Task: estimate the HSE06 on r²SCAN geometries result for an O atom (bonded to 1 In, 1 Ga and 1 Zn; to 2 In, 1 Ga and 1 Zn without the defect; 2.47 Å from the defect) at interstitial H (charge -1; as a hydroxyl; nearest metals Ga at 2.5 Å, Ga at 2.6 Å, Ga at 2.6 Å, In at 2.8 Å and In at 2.8 Å) in amorphous multicomponent oxide with In, Ga and Zn cations in a mole ratio of 3:2:1 (remark: such values missed their lab check; a learned potential made the glass; it may ionize in a larger cell; metals trap two of the electrons, and in HSE06 such forms are almost never as stable as charge +1; includes a lasting rearrangement of the glass).
Answer: oxygen-17 quadrupolar coupling C_Q 3.86 MHz

Task: estimate the DFT-r2SCAN result for an O atom (bonded to 1 Ga and 2 Zn at 1.84 to 1.98 Å) in amorphous multicomponent oxide with In, Ga and Zn cations in a mole ratio of 1:3:6 (defect-free, quenched sample 8) (remark: such values missed their lab check; a learned potential made the glass; the sign means little, as η is near 1).
Answer: oxygen-17 quadrupolar coupling C_Q -4.45 MHz and electric field gradient asymmetry parameter 0.93

Q: What does LAK on r²SCAN geometries give for an O atom (bonded to 2 Ga and 1 Zn; 2.85 Å from the defect) at an O vacancy (charge 0; the missing O was bonded to 1 Ga and 2 Zn; nearest metals Ga at 1.4 Å, Zn at 1.5 Å, Zn at 1.8 Å, Ga at 3.3 Å and Ga at 3.4 Å) in amorphous Ga-Zn oxide (Ga:Zn = 1:1) (remark: such values missed their lab check; a learned potential made the glass; the sign means little, as η is near 1)?
A: The oxygen-17 quadrupolar coupling C_Q is 4.00 MHz.

Q: What does LAK on r²SCAN geometries give for an O atom (bonded to 1 In, 1 Ga and 1 Zn; 2.80 Å from the defect) at an O vacancy with one H 3.5 Å away (charge -1; as H on metal; the missing O was bonded to 3 In and 1 Zn; the metals nearest to the vacant site are Zn at 1.5 Å, Zn at 1.7 Å, Zn at 1.8 Å, Zn at 2.4 Å and Zn at 3.2 Å) in a-InGaZnO$_{4}$ (remark: such values missed their lab check; a learned potential made the glass; metals trap two of the electrons, and in HSE06 such forms are almost never as stable as charge +1; includes a lasting rearrangement of the glass)?
A: The oxygen-17 quadrupolar coupling C_Q is 4.02 MHz.

Q: What does LAK on r²SCAN geometries give for an O atom (bonded to 1 In and 3 Zn; 2.66 Å from the defect) at an O vacancy holding two H (charge +2; as one H on metal and a hydroxyl; the missing O was bonded to 2 In and 2 Zn; nearest metals Zn at 1.9 Å, In at 2.4 Å, Zn at 2.7 Å, In at 2.7 Å and Zn at 3.1 Å) in amorphous indium-zinc oxide (1:2 In:Zn) (remark: such values missed their lab check; a learned potential made the glass; the sign means little, as η is near 1)?
A: The oxygen-17 quadrupolar coupling C_Q is 2.44 MHz.

Task: estimate the LAK on r²SCAN geometries result for an O atom (bonded to 1 In and 3 Zn; 3.20 Å from the defect) at an O vacancy holding one H (charge -1; as H on metal; the missing O was bonded to 1 In and 2 Zn; nearest metals Zn at 1.7 Å, Zn at 1.9 Å, In at 2.1 Å, Zn at 3.3 Å and Zn at 3.5 Å) in amorphous In-Zn oxide (In:Zn = 1:1) (remark: such values missed their lab check; a learned potential made the glass; it may ionize in a larger cell; metals trap two of the electrons, and in HSE06 such forms are almost never as stable as charge +1; the sign means little, as η is near 1).
Answer: oxygen-17 quadrupolar coupling C_Q -1.91 MHz

Q: What does HSE06 on r²SCAN geometries give for an O atom (neighbours Ga at 1.86 Å (which has 4 O), Zn at 1.93 Å (4 O), Zn at 2.10 Å (4 O), Ga at 2.14 Å (3 O); 2.77 Å from the defect) at an O vacancy holding one H (charge -1; as H on metal; the missing O was bonded to 3 Ga; nearest metals Ga at 1.5 Å, Ga at 1.9 Å, Ga at 2.0 Å, Zn at 2.5 Å and Zn at 3.4 Å) in amorphous gallium-zinc oxide (1:2 Ga:Zn) (remark: such values missed their lab check; a learned potential made the glass; it may ionize in a larger cell; metals trap two of the electrons, and in HSE06 such forms are almost never as stable as charge +1)?
A: The oxygen-17 quadrupolar coupling C_Q is -2.53 MHz and the electric field gradient asymmetry parameter is 0.56.

Q: What does DFT-r2SCAN give for an O atom (bonded to 2 In and 2 Zn; 3.80 Å from the defect) at an O vacancy holding one H (charge -1; as H on metal; the missing O was bonded to 3 In and 1 Zn; nearest metals In at 2.0 Å, Zn at 2.4 Å, In at 2.4 Å, In at 2.5 Å and Zn at 2.9 Å) in amorphous multicomponent oxide with In, Ga and Zn cations in a mole ratio of 2:1:3 (remark: such values missed their lab check; a learned potential made the glass; metals trap two of the electrons, and in HSE06 such forms are almost never as stable as charge +1; includes a lasting rearrangement of the glass)?
A: The oxygen-17 quadrupolar coupling C_Q is 3.79 MHz and the electric field gradient asymmetry parameter is 0.38.

Task: estimate the LAK on r²SCAN geometries result for an O atom (bonded to 1 In and 2 Ga; 2.93 Å from the defect) at an O vacancy (charge 0; the missing O was bonded to 1 In, 2 Ga and 1 Zn; nearest metals Ga at 1.5 Å, Zn at 1.7 Å, Ga at 2.3 Å, In at 2.3 Å and Ga at 3.5 Å) in amorphous In-Ga-Zn oxide (In:Ga:Zn = 1:4:1) (remark: such values missed their lab check; a learned potential made the glass).
Answer: oxygen-17 quadrupolar coupling C_Q 5.34 MHz

Q: What does DFT-r2SCAN give for an O atom (bonded to 3 In and 1 Ga at 2.04 to 2.32 Å) in amorphous In-Ga oxide (In:Ga = 2:1) (defect-free, quenched sample 6) (remark: such values missed their lab check; a learned potential made the glass)?
A: The oxygen-17 quadrupolar coupling C_Q is -2.36 MHz and the electric field gradient asymmetry parameter is 0.48.

Task: estimate the DFT-r2SCAN result for an O atom (bonded to 1 In and 2 Zn; 3.54 Å from the defect) at interstitial H (charge +1; as a hydroxyl; nearest metals In at 2.6 Å, In at 2.6 Å, Zn at 2.7 Å, Zn at 2.7 Å and In at 3.0 Å) in amorphous In-Ga-Zn oxide (In:Ga:Zn = 5:1:6) (remark: such values missed their lab check; a learned potential made the glass).
Answer: oxygen-17 quadrupolar coupling C_Q 3.86 MHz and electric field gradient asymmetry parameter 0.51

Task: estimate the DFT-r2SCAN result for an O atom (bonded to 3 Ga at 1.87 to 1.88 Å) in amorphous gallium-zinc oxide (2:1 Ga:Zn) (defect-free, quenched sample 3) (remark: such values missed their lab check; a learned potential made the glass).
Answer: oxygen-17 quadrupolar coupling C_Q 5.17 MHz and electric field gradient asymmetry parameter 0.16